compound  space group  case  theory  remark  result
fivefold site on the (01-12) surface of GaF3  -  reaction Ga* + 3 F* + 2 Si(CH3)3(OCH3)(g) → Ga vacancy + GaF(OCH3)2(g) + 2 SiF(CH3)3(g) at a top Ga atom (originally bonded to 5 F), 2.01 nm² cell  rev-vdW-DF2//r2SCAN+rVV10  r2SCAN+rVV10 missed its lab check on which materials etch  overall energy of reaction per atom etched 3.14 eV
a-InGaZnO (In:Ga:Zn = 1:1:2)  -  H atom (neighbours Ga at 1.58 Å (which has 3 O), Zn at 2.09 Å (4 O); nearest O at 2.68 and 2.85 Å) at interstitial H (charge -1; as H on metal; nearest metals Ga at 1.6 Å, Zn at 2.1 Å, Zn at 3.0 Å, In at 3.2 Å and Zn at 3.3 Å)  LAK on r2SCAN geometries  such values missed their lab check, which had only other elements; a learned potential made the glass; usually not the lowest form at this charge; includes a lasting rearrangement of the glass  C_Q(²H) 0.075 MHz; quadrupole asymmetry parameter η 0.14
a-InGaZnO (In:Ga:Zn = 1:3:6)  -  O atom (bonded to 2 Ga and 1 Zn; 2.87 Å from the defect) at interstitial H (charge -1; as a hydroxyl; nearest metals Zn at 2.5 Å, Zn at 2.6 Å, Zn at 2.7 Å, Ga at 2.8 Å and Ga at 2.8 Å)  LAK on r2SCAN geometries  such values missed their lab check; a learned potential made the glass; metals trap two of the electrons, and in HSE06 such forms are almost never as stable as charge +1; the sign means little, as η is near 1  ¹⁷O NMR quadrupolar coupling parameter C_Q 4.97 MHz
Mo(NtBu)2(NMe2)2 adsorbed on amorphous Si3N4 with 4.3 NH2 and 4.3 NH per nm²  -  coverage 0.43 per nm², intact  RPBE-D3//r2SCAN+rVV10  not checked against measurements; partly dissociated, with a bond stretched by over 18%; one small patch, and a learned potential made the glass; the surface is metastable, as it has a lower form; a bond of the surface opens  adsorbate binding energy Eb (more negative = stronger binding) -1.51 eV
clean (110) facet of W  -  WCl5 adsorbed on a full inhibitor layer of butanethiol (bound by BuSH → C4H9* + S* + ½ H2; 2.7 per nm²), 1.48 nm² cell  transition-state theory on optB88-vdW//r2SCAN+rVV10  not checked against measurements; it binds more strongly between the inhibitors; the adsorbed precursor is ionized, so this holds only at about one per cell; with estimated vibrations  activation energy of non-dissociative desorption at 400 °C (Arrhenius) 1.38 eV; lg(k_des/s⁻¹), molecular desorption, T = 250 °C 3.6; lg(k_des/s⁻¹), molecular desorption, T = 400 °C 6.6; lg(k_des/s⁻¹), molecular desorption, T = 550 °C 8.5
2H-molybdenum disulphide  P63/mmc, hexagonal  point defect N_{S}, 2H polytype, at the measured lattice, charge 0, C3v symmetry  hybrid DFT (HSE06)  -  average N–Mo bond length over 3 bonds to the defect N 1.996 Å
the gas-phase reaction TiF4(NHMe2) → TiF4 + HNMe2  -  -  PBE0-D3(BJ)  -  r(Ti-N), leaving ligand, reactant geometry 2.294 Å; summed Wiberg-Mayer bond order to the departing ligand 0.29; relaxed bond stiffness (inverse compliance) of the bond being cleaved 83 N/m; q_Bader(leaving ligand) in the reactant 0.12 e; unrelaxed electronic dissociation energy 134 kJ mol⁻¹
YAl2  Fd-3m, cubic  randomly distributed Y_Al substitutional defects, 5.9 per 100 lattice sites, or 9% of the Al sites  r2SCAN on PBEsol geometries  -  estimated relative weight of Y states in the Fermi-level PDOS 89 %; estimated relative weight of Al states in the Fermi-level PDOS 11 %
hydrogen interstitial defect in amorphous In-Ga-Zn oxide of metal composition In:Ga:Zn = 2:2:1  -  168-atom sample no. 5  DFT (r2SCAN)  a learned potential made the glass; not checked against measurements; the RPA puts such levels lower in energy  Ec − E(+1/-1) between the ground-state sites of the two charge states (q = -1: hydride only) -0.98 eV
EtSH adsorbed on bare anatase TiO2(101)  -  coverage 0.86 per nm², intact  r2SCAN+rVV10  -  shortest S(adsorbate)-Ti(surface) bond length 2.71 Å
(101)-oriented α-cristobalite SiO2 with a single-silanol surface concentration of 4.9 × 10¹⁴ cm⁻²  -  B atom (in BCl2; bonded to 2 Cl, and to O of the surface) of the adsorbed product of the step O-H* + BCl3 → O-BCl2* + HCl, coverage 0.61 per nm²  r2SCAN on r2SCAN+rVV10 geometries  the product may have lower forms  Q_Bader of B (ground state) 2.19 e; Bader charge on core-ionised B, counting the hole's positive charge 1.21 e; gain in QTAIM electron population of the adsorbate due to the core hole (exaggerates the charge transfer) 0.47
CH2CH adsorbed on the (110) facet of Mo5Si3 with Si as the terminating layer  -  -  rev-vdW-DF2  this method missed its lab check  formation energy (reference species: CH4(g), H2(g)) 1.62 eV
gas-phase dissociative ionization e⁻ + SiMe2(OSiMe3)2 → (CH3)3SiOSi(CH3)2OSi(CH2)(CH3)2 + H⁺ + 2 e⁻  -  parent molecule: octamethyltrisiloxane  r2SCAN-D4//ωB97X-D3(BJ)  not checked against measurements  thermodynamic threshold (T = 0 K) 17.70 eV
gaseous GeMe(OMe)  -  name: methoxo(methyl)germanium  PBE0-D3(BJ)//ωB97X-D3(BJ)  not checked against measurements  VIE 8.48 eV; AIE 8.13 eV; vertical first electron affinity 0.23 eV; electron affinity E(optimized neutral) − E(optimized anion) 0.44 eV; anion VDE 0.57 eV
the gas-phase reaction Ge(hmds)2 + H2O → Ge(hmds)(OH) + SiMe3(NHSiMe3)  -  hmds: bis(trimethylsilyl)amido  r2SCAN-D4//PBE0-D3(BJ)  not checked against measurements; the barrier from the reactants' complex may be much higher  one-step activation enthalpy at 298 K relative to the separated reactants -2.9 kJ mol⁻¹
two-atom system of uncharged H and Sb in free space  -  lowest electronic state found, the interaction energy over the bare nuclei's repulsion  scalar-relativistic r2SCAN  not checked against measurements  φ(r = 0.25 Å) 0.230; φ(r = 0.3 Å) 0.186; φ(r = 0.35 Å) 0.151; φ(r = 0.4 Å) 0.122; φ(r = 0.45 Å) 0.0996; φ(r = 0.5 Å) 0.0823
Gd-substituted wurtzite Al0.83Sc0.17N (16.7% cation-site substitution)  -  stress-free, one quasi-random Al32Sc8Gd8N48 cell  hybrid DFT (HSE06)  -  c-axis longitudinal acoustic velocity with piezoelectric stiffening 7.73 km s⁻¹
uncovered (0001) face of ruthenium  -  C atom (bonded to 3 C, and to Ru of the surface) of intact adsorbed benzaldehyde, coverage 0.99 per nm²  RPBE ΔSCF on r2SCAN+rVV10 geometries  not checked against measurements  core-level C 1s binding-energy shift (relative to C bonded to 3 C in gaseous benzaldehyde, after adding the adsorbate-free surface's work function) -1.07 eV
(Nb_MoV_Te) pair in suspended monolayer 2H-MoTe2  -  -  r2SCAN+rVV10  not checked against measurements  pair binding energy for neutral pair from neutral constituents (positive means attraction) 0.16 eV
S at the Ir(111)‖3C-SiC(111) coincidence interface, SiC being Si-terminated  -  one solute atom per 0.77 nm², matched at 4:3 surface cells, rotated by 30°, SiC strained by 1.9% and 1.9%  DFT (r2SCAN)  not checked against measurements; an idealized interface, with no sites tried inside the SiC  E_seg,min (from a bulk Ir substitutional site, negative if bound) -1.23 eV
non-crystalline InGaZnO4  -  O atom (bonded to 2 Ga and 1 Zn; 3.51 Å from the defect) at an O vacancy holding two H (charge +2; as one H on metal and a hydroxyl; the missing O was bonded to 2 Ga and 1 Zn; nearest metals Ga at 1.8 Å, Ga at 1.9 Å, Zn at 2.5 Å, Zn at 3.9 Å and Ga at 3.9 Å)  DFT (r2SCAN)  not checked against measurements; a learned potential made the glass; without the cell's charged background, about 0.2 eV higher per unit of positive charge; with the core hole its sign may differ  initial-state contribution to the O 1s binding energy shift from the average over O atoms in the defect-free film 0.37 eV; change in the atom's initial-state O 1s binding energy on introducing the defect 0.06 eV
an O vacancy near the interface of amorphous HfO2 on amorphous In2O3  -  2.0 Å into the amorphous HfO2 from interface 1, total charge +1, reaction: H in the O vacancy → the vacancy + H on a nearby anion  DFT (r2SCAN)  one path at one site in one model; the products have a lower arrangement; only H's modes are counted; not checked against measurements  ΔE_ZPE‡ (forward, H) -0.068 eV; ZPE(TS) − ZPE(initial state), D isotope -0.048 eV; zero-point contribution to the barrier of the back reaction with hydrogen -0.186 eV; zero-point energy correction to the reverse barrier for deuterium -0.131 eV; reaction ZPE change, products minus reactants, with ¹H 0.118 eV; zero-point energy correction to the reaction energy, with deuterium 0.084 eV
gas-phase reaction SnMe2(OH)2 → SnMe(OH)2 + Me  -  -  PBE0-D3(BJ)  -  r(Sn-C), leaving ligand, reactant geometry 2.125 Å; summed Wiberg-Mayer bond order to the departing ligand 0.86; relaxed bond stiffness (inverse compliance) of the bond being cleaved 225 N/m; q_Bader(leaving ligand) in the reactant -0.34 e; unrelaxed electronic dissociation energy 328 kJ mol⁻¹
glassy ZrO2  -  reaction Zr-O + H2 → Zr-H + H-O of one molecule with one Zr-O bond, at one 2.02 Å bond picked as typical, with the attacked Zr bonded to 7 O, and the leaving O to 3 Zr at angles of 107° and 145° to the bond  rev-vdW-DF2 on r2SCAN+rVV10 geometries  barely checked against measurements; a learned potential made the glass; other bonds change too; probably about 0.2 eV too low, to judge by coupled cluster on molecules; the search is unsure in glasses with a metal; includes the molecule's move from another atom, where it may react more easily; the attacked bond doesn't fully break  activation energy relative to the molecule's lowest-energy state next to the bond 1.43 eV
breaking of the Ge-Si bond in a cluster model of SiGe, Ge(SiH3)(OH)2-SiH3, on reaction with HF2⁻ in the aqueous phase  -  2 further explicit waters, etchant at 1 mol/L, an alternative to the lowest path found, associative path  r2SCAN-D4/SMD//B3LYP-D4  this method missed its lab check; ωB97M-V's barriers for Ge and SiGe are far above those from measured etch rates  ΔG‡(25 °C, largest rise from reactants or any earlier minimum) 125.4 kJ mol⁻¹
clean Au(111) single-crystal surface  -  ordered monolayer of the thiol C12H10S (R-SH → RS* + ½ H2, R = biphenyl-4-yl), 3.92 molecules per nm², 2 per cell  r2SCAN+rVV10 on rev-vdW-DF2 geometries  not checked against measurements; without the herringbone reconstruction  φ (uncoated substrate) 5.30 eV
the reaction SiH3OH* → SiH2OH* + H* on Ru/Si-terminated CsCl-type RuSi(110)  -  -  harmonic transition-state theory on optB88-vdW//rev-vdW-DF2  the same calculation in rev-vdW-DF2 missed its lab check on barriers; it probably has a faster way to split  log10(k1/s⁻¹), forward step, T = 200 °C 10.1; log10(k1/s⁻¹), forward step, T = 300 °C 10.7; log10(k1/s⁻¹), forward step, T = 400 °C 11.1; log10(k_rev/s⁻¹) at 300 °C, per site at unit coverages 10.2; log10 of the reactive sticking probability at 300 °C 0.0
gas-phase reaction RuCp2 + SiH(NH2)3 → RuHCp + Si(NH2)3(cyclo[CHCHCHCHCH])  -  second reactant: a molecular model of a hydride on nitride; surface modeled: silicon nitride  transition-state theory with Eckart tunneling on ωB97M-V//ωB97X-D3(BJ)  not checked against measurements; in ωB97M-V at 300 °C it's limited by the products' separation, so only an upper bound; another of the model's groups binds in the highest saddle, which may lie too low  base-10 logarithm of the high-pressure-limit probability of reaction per collision at 100 °C -44.4; base-10 logarithm of the high-pressure-limit probability of reaction per collision at 200 °C -34.5; base-10 logarithm of the high-pressure-limit probability of reaction per collision at 300 °C -28.0; base-10 logarithm of the high-pressure-limit probability of reaction per collision at 400 °C -23.5
amorphous HfO2 with 6.7 OH per nm²  -  PCl3 adsorbed, 1.19 nm² cell, gas at 10 Pa  transition-state theory on optB88-vdW//r2SCAN+rVV10  not checked against measurements; one patch of a glass that a learned potential made  log10 of the equilibrium fractional coverage of the molecular (non-dissociated) precursor state at 250 °C, ignoring its reactions -4.7
the gas-phase dissociative ionization e⁻ + SnHEt → SnEt⁺ + H + 2 e⁻  -  -  B2GP-PLYP-D3(BJ)//ωB97X-D3(BJ)  not checked against measurements  thermodynamic threshold (T = 0 K) 9.16 eV
ZnCl2 + SiH2Cl2 → Zn(SiHCl2)Cl + HCl silylation transition state in the gas phase  -  singlet path  ωB97X-D3(BJ)  -  bond-forming H···Cl distance 1.58 Å; Mayer's bond order for the nascent hydrogen-chlorine bond 0.40
bare W(110) versus AlN(0001), with NH2 on three in four of the top Al atoms and NH3 on the rest  -  initial uptake of tetrakis(dimethylamido)hafnium after the inhibitor aniline (100 Pa; a full layer wherever it stays), precursor at 10 Pa  transition-state theory on r2SCAN+rVV10 (no better than guessing on published processes)  this method missed its lab check on sticking probabilities; first steps on ideal surfaces, not a film's selectivity; this approach missed its lab check on selectivity; uptake on W(110) is rough  log10(R_W(110)/R_AlN) for uptake at 150 °C 4.4; log10(R_W(110)/R_AlN) for uptake at 250 °C 3.1; log10(R_W(110)/R_AlN) for uptake at 350 °C 2.2